First-principles data

Q: What does DFT-r2SCAN give for Cr<sub>2</sub>MnPd<sub>9</sub> in #123?
A: The enthalpy of formation is -0.22 eV per atom.

Task: estimate the DFT-HSE06 result for Na2Ni3Cl8 in R-3m.
Answer: magnitude of the largest Ni magnetic moment within atomic spheres 1.70 μB and magnitude of the largest Cl magnetic moment within atomic spheres 0.13 μB

Task: estimate the r²SCAN+U result for Sr<sub>3</sub>MnSn<sub>2</sub>O<sub>9</sub> in #164.
Answer: density ρ 6.17 g/cm3

Task: estimate the DFT-r2SCAN result for VW2Mo2 in C2/m.
Answer: absorptive part of the interband relative permittivity at 0.5 eV 42, absorptive part of the interband relative permittivity at 0.75 eV 35, absorptive part of the interband relative permittivity at 1 eV 41, absorptive part of the interband relative permittivity at 1.25 eV 36, absorptive part of the interband relative permittivity at 1.5 eV 33 and absorptive part of the interband relative permittivity at 2 eV 25

Q: What does r²SCAN+U+rVV10 give for MnIBr2 in Cm?
A: The nearest-neighbour Mn–Br distance is 2.53 Å and the nearest-neighbour Mn–I distance is 2.79 Å.

Task: estimate the DFT-r2SCAN result for CrAsTe in #198.
Answer: magnetic Curie temperature 464 K, MFA critical temperature T<sub>c</sub> 596 K, Weiss temperature θ<sub>W</sub> 596 K, bandwidth of spin-wave excitations 147 meV, D<sub>sw</sub> 354 meV Å² and exchange constant A 6.5 pJ/m

Task: estimate the DFT-r2SCAN result for Tb<sub>4</sub>PdGa<sub>12</sub> in #229.
Answer: nearest-neighbour Pd–Ga distance 2.55 Å, closest Ga–Ga contact distance 2.76 Å and nearest-neighbour Tb–Ga distance 3.03 Å

Task: estimate the DFT-r2SCAN result for TiV<sub>5</sub>C<sub>6</sub> in #12.
Answer: 3d-projected electron count per Ti site in the occupied bands 2.8, 3d-projected electron count per V site in the occupied bands 3.7, occupied V 3d band center relative to the Fermi level -3.76 eV, 2p-projected electron count per C site in the occupied bands 3.3 and occupied C 2p band center relative to the Fermi level -4.41 eV